Mn2SSe [P3m1]
functional: MACE-MPA-0 (machine-learned potential)
remark: without LO-TO splitting
highest optical phonon frequency at Γ: 258 cm⁻¹

SnGe [F-43m], at 6 GPa
functional: PBEsol
remark: without LO-TO splitting
highest optical phonon frequency at Γ: 257 cm⁻¹